First-principles data

Pbcn W₂C(010) on a C2/m MgV₂O₆(001) substrate by r2SCAN+rVV10 with HSE06 band edges (remark: this method failed a lab check: a barrier's change between two metals on one substrate) → electron barrier 0.527 eV, hole barrier 3.45 eV
Pnnm CuSe₂(001) on an I4₁/amd YVO₄(110) substrate by r2SCAN+rVV10 with HSE06 band edges (remark: this method failed a lab check: a barrier's change between two metals on one substrate) → electron barrier 0.903 eV, hole barrier 3.55 eV
CuPd(110)/Ca-ended orthorhombic perovskite-type CaTiO₃(010) interface by r2SCAN+rVV10 with HSE06 band edges → electron barrier 1.52 eV
C₄₉-TiSi₂/ZnTe(001) by r2SCAN with HSE06 band edges (remark: this method failed a lab check: a barrier's change between two contacts on one III–V crystal; this method failed a lab check: a barrier's change between two nitrides or other such compounds on Si or Ge) → electron barrier 1.08 eV, hole barrier 0.878 eV
P6₃/mmc Ti₃Al(0001) on a R3̄c AlF₃(101̄1) substrate by r2SCAN+rVV10 with HSE06 band edges (remark: this method failed a lab check: a barrier's change between two metals on one substrate) → electron barrier 2.90 eV, hole barrier 7.84 eV
Cmcm Y₃Ge₄(001) on a P3̄m1 CaMg₂As₂(0001) substrate by r2SCAN+rVV10 with HSE06 band edges (remark: this method failed a lab check: a barrier's change between two metals on one substrate) → electron barrier 0.907 eV, hole barrier 0.936 eV
monolayer MoSi2N4 on Pt(111) by r2SCAN+rVV10 with HSE06 band edges (remark: this method failed a lab check: a barrier's change between two contacts, against spectra) → electron barrier 1.41 eV, hole barrier 0.963 eV
Fm3̄m Cu(111) on a R3̄ CaPtF₆(011̄2) substrate, lattice match 2 by r2SCAN+rVV10 with HSE06 band edges (remark: this method failed a lab check: a barrier's change between two metals on one substrate) → electron barrier 1.05 eV, hole barrier 3.59 eV
P6₃/mmc Ti₃Al(101̄0) on a Fm3̄m BaS(100) substrate by r2SCAN+rVV10 with HSE06 band edges (remark: this method failed a lab check: a barrier's change between two metals on one substrate) → electron barrier 0.209 eV, hole barrier 2.86 eV
AuAl₂/AlGaAs₂(001) by r2SCAN with HSE06 band edges (remark: this method failed a lab check: a barrier's change between two contacts on one III–V crystal; this method failed a lab check: a barrier's change between two nitrides or other such compounds on Si or Ge) → electron barrier 1.13 eV, hole barrier 0.609 eV
Pm3̄m YbPd(110) on a F4̄3m CdSe(110) substrate by r2SCAN+rVV10 with HSE06 band edges (remark: this method failed a lab check: a barrier's change between two metals on one substrate) → electron barrier -0.233 eV, hole barrier 1.62 eV
Cmcm YSi(010) on F-43m TaRuSb(110) by r2SCAN+rVV10 with HSE06 band edges (remark: this method failed a lab check: a barrier's change between two metals on one substrate) → electron barrier 0.789 eV, hole barrier 0.458 eV